First-principles data

- gas-phase reaction Ni(CO)3(N2) → Ni(CO)2(N2) + CO: a collision-limit estimate on ωB97M(2)//PBE0-D3(BJ) (remark: not checked against measurements) log10 of an upper bound on the high-pressure rate constant in s⁻¹ (200 °C) 1.8, log10 of an upper bound on the high-pressure rate constant in s⁻¹ (300 °C) 4.7, log10 of an upper bound on the high-pressure rate constant in s⁻¹ (400 °C) 6.6